1. cubic Fe5Ir3 intermetallic (space group Im-3m), transition: Curie: PBE force theorem Curie–Weiss temperature from the magnetic force theorem 763 K
2. cubic Ni3Zn intermetallic (space group Pm-3m), transition: Curie: PBE force theorem Curie–Weiss temperature from the magnetic force theorem 221 K, magnon bandwidth from the magnetic force theorem 333 meV, spin-wave stiffness constant (magnetic force theorem) 594 meV Å²
3. orthorhombic Mn3FeSb4 (manganese iron antimonide) (space group Cmce), transition: Curie: PBE force theorem Curie–Weiss temperature from the magnetic force theorem 506 K, magnon bandwidth from the magnetic force theorem 198 meV
4. Li3Mn2NiAs3 (space group P4/nmm), transition: Néel: PBE force theorem Curie–Weiss temperature from the magnetic force theorem -2454 K, magnon bandwidth from the magnetic force theorem 162 meV, magnon velocity from the magnetic force theorem 39.0 km/s
5. tetragonal LaMnCuGe2 (lanthanum manganese copper germanide) (space group I-4m2), transition: Curie: PBE force theorem Curie–Weiss temperature from the magnetic force theorem 523 K, magnon bandwidth from the magnetic force theorem 101 meV, spin-wave stiffness constant (magnetic force theorem) 415 meV Å²
6. Mn2GeSiTe6 (space group R3), transition: Curie: PBE force theorem Curie–Weiss temperature from the magnetic force theorem 120 K, magnon bandwidth from the magnetic force theorem 26 meV
7. hexagonal CsRuO3 (cesium ruthenium oxide) (space group P-6m2), transition: Néel: PBE force theorem Curie–Weiss temperature from the magnetic force theorem -152 K, magnon bandwidth from the magnetic force theorem 306 meV, magnon velocity from the magnetic force theorem 146.5 km/s
8. C15 HfFe2, transition: Curie: PBE force theorem Curie–Weiss temperature from the magnetic force theorem 1359 K, magnon bandwidth from the magnetic force theorem 547 meV, spin-wave stiffness constant (magnetic force theorem) 652 meV Å²
9. rhombohedral Y2Co17 intermetallic (space group R-3m), transition: Curie: PBE force theorem Curie–Weiss temperature from the magnetic force theorem 1527 K, magnon bandwidth from the magnetic force theorem 691 meV, spin-wave stiffness constant (magnetic force theorem) 762 meV Å²
10. tetragonal TiFe3Co4 intermetallic (space group P4/mmm), transition: Curie: PBE force theorem Curie–Weiss temperature from the magnetic force theorem 1498 K, magnon bandwidth from the magnetic force theorem 841 meV, spin-wave stiffness constant (magnetic force theorem) 501 meV Å²
11. Ba3Mn2Ni4P6 (space group I4/mmm), transition: Néel: PBE force theorem Curie–Weiss temperature from the magnetic force theorem -2801 K